First-principles data

## ZnO (P63mc) with Br on 2.78% of the O sites (1.2×10²¹ cm⁻³), periodic array of neutral dopants, at the undoped r2SCAN lattice, no spin-orbit coupling
r2SCAN results
remark: not checked against measurements
number of free electrons per dopant atom: 1

## the product complex of the gas-phase silylation Ru(EtCp)(dmpd) + SiH4 → Ru(SiH3)(dmpd) + EtCpH, singlet; EtCpH: 1-ethylcyclopentadiene, dmpd: 2,4-dimethylpentadienyl
r2SCAN-D4//ωB97X-D3(BJ) results
remark: not checked against measurements
ΔH(298 K) relative to separated reactants: 0.2 kJ/mol

## Co at the Σ13 (320) symmetric tilt grain boundary about [001] in fcc Cu, substitutional at a Cu site 3.4 Å from the GB plane, one solute per 0.69 nm²
r2SCAN results
remark: this method missed its lab check
E_seg relative to a substitutional site in bulk Cu (negative if bound): 0.02 eV

## hexagonal GaN, Co interstitial (Coᵢ), charge +1, spin 1, about C3v symmetry, nucleus: Ga with 4 N at 1.86 to 2.06 Å and 1 Co at 2.26 Å, 2.26 Å from the atom with the most spin, mean of 3 alike
r2SCAN on HSE06 geometries results
remark: the isotropic part lacks core polarization; in a test radical the isotropic part was over 25% off the all-electron value
Fermi contact term for ⁶⁹Ga: -26.7 MHz
anisotropic part (A∥ − a_iso)/2 of the ⁶⁹Ga hyperfine interaction: 1.14 MHz

## amorphous SiO2 on amorphous InGaZnO4 (model 2), Si atom (bonded to 4 O at 1.56 to 1.88 Å; 2.9 Å from the defect's centre; 4.9 Å into the amorphous SiO2 from the interface) at an O vacancy (charge +2; 4.4 Å into the amorphous SiO2 from the interface) in a stack
HSE06 ΔSCF results
remark: atoms' shifts narrowly missed their lab check; one small model of the interface; not converged with the cell's size; the frozen core made Si's shifts 12% too large in test molecules
Si 2p XPS peak shift toward higher binding energy from the average position inside the amorphous SiO₂ before the defect is introduced: 2.33 eV

## monoclinic HfO₂, Hf-site Mg (Mg_Hf), charge -2, atom: O with 2 Hf at 1.99 to 2.07 Å and 1 Mg at 2.07 Å, 2.1 Å from the defect
r2SCAN results
O Bader charge q (ground state): -1.32 e
Δq_Bader(O) relative to the pristine bulk: -0.03 e

## amorphous mixed oxide of indium, gallium and zinc in the atomic proportions 1:3:6, Zn atom (with a share of the trapped electrons; neighbours O at 1.94, 1.94 and 2.37 Å; nearest metal Ga at 2.36 Å; 1.82 Å from the defect) at an O vacancy holding one H (charge -1; as H on metal; the missing O was bonded to 2 Ga and 2 Zn; nearest metals Ga at 1.3 Å, Zn at 1.8 Å, Zn at 2.0 Å, Zn at 3.1 Å and Ga at 3.6 Å)
r2SCAN ΔSCF results
remark: not checked against measurements; a learned potential made the glass; metals trap two of the electrons, and in HSE06 such forms are almost never as stable as charge +1; includes a lasting rearrangement of the glass; without the cell's charged background, about 0.2 eV higher per unit of positive charge
Zn 2p BE shift vs. mean Zn BE of the defect-free film: 0.38 eV

## Al(N(CH3)2)F adsorbed on Al/Rh-terminated RhAl(110)
rev-vdW-DF2 results
Bader net charge Q_ads: 0.35 e
work-function difference between the surface with and without the adsorbate, one adsorbate per 1.01 nm²: -0.14 eV
highest unscaled harmonic adsorbate frequency ω_max: 2980 cm-1

## amorphous mixed oxide of indium, gallium and zinc in the atomic proportions 3:1:1, O atom (bonded to 2 In and 2 Zn; 3.57 Å from the defect) at an O vacancy holding one H (charge +1; as H on metal; the missing O was bonded to 1 In and 3 Zn; nearest metals In at 2.0 Å, Zn at 2.1 Å, Zn at 2.2 Å, Zn at 2.7 Å and Zn at 3.2 Å)
r2SCAN results
remark: not checked against measurements; a learned potential made the glass; without the cell's charged background, about 0.2 eV higher per unit of positive charge; with the core hole its sign may differ
ΔEB(O 1s, initial state) with respect to the pristine-film O average: 0.14 eV
defect-induced initial-state shift in the O 1s binding energy of the same atom: 0.11 eV

## hydroxylated α-Al2O3(0001), with 15.3 bridging OH per nm², C atom (bonded to 2 H, and to O of the surface) of intact adsorbed CH2, coverage 0.73 per nm²
HSE06 ΔSCF on r2SCAN+rVV10 geometries results
remark: at best metastable, as a reacted form is lower
C 1s core ionization energy (relative to the vacuum level of the surface with no adsorbate, calibrated using one experimental peak): 288.51 eV

## aqueous-phase [Sn(OH)₃]−, trigonal pyramidal, spin multiplicity 1
B3LYP-D4/C-PCM with no outer waters results
Sn–OH bond length: 2.124 Å

## a free-standing (010) film of 6 cation layers cut from polar orthorhombic (Pca21) Hf0.5Zr0.5O2, polar axis c, Hf and Zr in alternate planes, with 4 H2O taken up on each face per 27 Å² cell
PBEsol on r2SCAN+rVV10 geometries results
remark: not checked against measurements; some molecules are loosely bound and turn easily; sensitive to the arrangement of H
magnitude of the vacuum potential step across the slab: 0.01 eV